- Sc5SnTe5 (C2/m), (010) surface, 8.7 Å film: DFT-HSE06 (remark: doubtful: it includes the strain energy of another functional's geometry) surface energy 0.4 J/m2
- (10-10)-oriented trigonal Sr2PtSn6 surface (P-3m1), 11.6 Å thick layer: PET-OMAD-S (machine-learned potential) surface energy 0.4 J/m2
- (100)-oriented tetragonal YPt2GaSi surface (P4/nmm), 4.1 Å thick layer: PET-OMAD-S (machine-learned potential) surface energy 1.3 J/m2
- (110)-oriented monoclinic RbAg3Se2 surface (C2/m), 8.3 Å thick layer: DFT-HSE06 surface energy 0.2 J/m2
- (11-20)-oriented hexagonal Ti4C2AsP surface (P-6m2), 7.8 Å thick layer: DFT-r2SCAN surface energy 2.2 J/m2
- Ag3Te (P63/mmc), (10-10) surface, 10.7 Å film: r²SCAN+SOC (remark: doubtful: it includes the strain energy of another functional's geometry) surface energy 0.2 J/m2
- (110)-oriented tetragonal NbRu2Fe surface (P4/mmm), 6.6 Å thick layer: DFT-PBEsol surface energy 2.5 J/m2
- (110)-oriented cubic Ba2PoMnO6 surface (Fm-3m), 11.6 Å thick layer: r²SCAN+rVV10 (remark: not the ground state; doubtful: it includes the strain energy of another functional's geometry) surface energy 1.4 J/m2
- (110)-oriented cubic RuPdZnGa surface (F-43m), 4.2 Å thick layer: r²SCAN+rVV10 surface energy 2.0 J/m2
- (101)-oriented tetragonal Ca5PdAg4 surface (P4/mmm), 10.6 Å thick layer: HISS (remark: doubtful: it includes the strain energy of another functional's geometry) surface energy 0.7 J/m2
- (10-10)-oriented hexagonal Mg2Rh surface (P-62m), 19.4 Å thick layer: DFT-PBEsol surface energy 1.3 J/m2
- (10-10)-oriented trigonal Hf2VC3 surface (P-3m1), 5.5 Å thick layer: DFT-r2SCAN surface energy 3.3 J/m2
- (010)-oriented orthorhombic Y2Rh2Zn surface (Immm), 5.8 Å thick layer: DFT-PBEsol surface energy 1.6 J/m2
- (001)-oriented orthorhombic HfGe surface (Cmcm), 9.6 Å thick layer: r²SCAN+D3(BJ)+SOC (remark: doubtful: it includes the strain energy of another functional's geometry) surface energy 1.8 J/m2
- (110)-oriented cubic Ba2GaSn6 surface (Fm-3m), 14.4 Å thick layer: DFT-HSE06 (remark: doubtful: it includes the strain energy of another functional's geometry) surface energy 0.3 J/m2
- (101)-oriented tetragonal Ti4Co5Cu surface (P4/mmm), 8.7 Å thick layer: PET-OMat-S (machine-learned potential) surface energy 2.3 J/m2